DFT results

At the r²SCAN level, monoclinic ordered Sc₀.₂₅In₀.₂₅Al₀.₅N in C2/m (remark: doubtful) shows a directionally averaged hole effective mass (harmonic mean) of 0.571 m₀.
At the r²SCAN+rVV10 level, monoclinic MgS₂Te₄Zn₅ in Cm (remark: doubtful) shows a directionally averaged hole effective mass (harmonic mean) of 0.296 m₀.
At the HLE17 level, KMg4SbBi2 in P4/mmm shows a directionally averaged hole effective mass (harmonic mean) of 0.465 m₀.
At the r²SCAN level, monoclinic Hg₃S₂Te in C2 shows a directionally averaged hole effective mass (harmonic mean) of 1.032 m₀.
According to LDA, rhombohedral ordered PbS₀.₈Se₀.₂ in R3m has a directionally averaged hole effective mass (harmonic mean) of 0.546 m₀.
According to PBEsol, rhombohedral CaLi₄P₂ in R3̄m has a directionally averaged hole effective mass (harmonic mean) of 0.405 m₀, a Voigt–Reuss–Hill shear modulus of 40.41 GPa, a VRH-averaged elastic modulus E of 94.24 GPa, a single-crystal elastic constant C11 of 115.8 GPa and a single-crystal elastic constant C12 of 22.28 GPa.
At the HSE06 level, monoclinic As₃B₂Ga₂Sb in Cm shows a directionally averaged hole effective mass (harmonic mean) of 0.172 m₀.
According to GAM, tetragonal Ba₄BiBrTe₂ in I4/mmm has a directionally averaged hole effective mass (harmonic mean) of 0.367 m₀, a Voigt–Reuss–Hill shear modulus of 13.60 GPa, a VRH-averaged elastic modulus E of 33.92 GPa, a single-crystal elastic constant C11 of 52.87 GPa and a single-crystal elastic constant C12 of 8.99 GPa.
According to PBEsol, trigonal Cs₂Mg₂O₇Si₂ in P3̄1m (remark: doubtful) has a directionally averaged hole effective mass (harmonic mean) of 1.070 m₀.
According to r²SCAN, SrHOBr in P63mc has a directionally averaged hole effective mass (harmonic mean) of 1.380 m₀.
According to TPSS, orthorhombic LiP₃Si₂ in Imm2 (remark: doubtful: the gap is so narrow that the bands may be inverted) has a directionally averaged hole effective mass (harmonic mean) of 0.606 m₀.
According to LDA, rhombohedral Li₃SSe₃Ta in R3m (remark: doubtful) has a directionally averaged hole effective mass (harmonic mean) of 1.632 m₀.
According to PBEsol, tetragonal AlBO₄Zn in I4̄ (remark: doubtful) has a directionally averaged hole effective mass (harmonic mean) of 6.689 m₀.
At the AM05 level, SrCa4CdS6 in C2/m shows a directionally averaged hole effective mass (harmonic mean) of 0.561 m₀.
At the r²SCAN level, monoclinic AgGaO₈Se₂ in C2/m (remark: doubtful) shows a directionally averaged hole effective mass (harmonic mean) of 4.348 m₀.
At the r²SCAN level, Mg2Hg2ZnS5 in R3m shows a directionally averaged hole effective mass (harmonic mean) of 0.393 m₀.
At the PBEsol level, monoclinic Br₂Cl₄CsLiSn in C2 (remark: doubtful) shows a directionally averaged hole effective mass (harmonic mean) of 4.073 m₀.
According to PBEsol, orthorhombic K₂PtTe₂ in Cmc2₁ (remark: doubtful) has a directionally averaged hole effective mass (harmonic mean) of 1.600 m₀.
According to r²SCAN, tetragonal AgAlIn₄Te₈ in P4̄2m (remark: doubtful) has a directionally averaged hole effective mass (harmonic mean) of 0.810 m₀.
According to PBEsol+D3(BJ), monoclinic MgO₇Sb₂Zn in C2 (remark: doubtful) has a directionally averaged hole effective mass (harmonic mean) of 3.574 m₀.
At the PBEsol level, Mg6ZnO7 in I4/mmm shows a directionally averaged hole effective mass (harmonic mean) of 0.825 m₀, a Voigt–Reuss–Hill shear modulus of 117.3 GPa, a VRH-averaged elastic modulus E of 284.5 GPa, a single-crystal elastic constant C11 of 332.2 GPa and a single-crystal elastic constant C12 of 59.85 GPa.
According to PBEsol, tetragonal NbO₈ScSi₂ in I4̄ has a directionally averaged hole effective mass (harmonic mean) of 1.423 m₀, a Voigt–Reuss–Hill shear modulus of 102.5 GPa, a VRH-averaged elastic modulus E of 268.3 GPa, a single-crystal elastic constant C11 of 454.2 GPa and a single-crystal elastic constant C12 of 190.0 GPa.
At the r²SCAN+rVV10 level, BeAl2Te4 in I-4 shows a directionally averaged hole effective mass (harmonic mean) of 0.347 m₀.
At the r²SCAN level, BiScS3 in P21/m shows a directionally averaged hole effective mass (harmonic mean) of 0.572 m₀.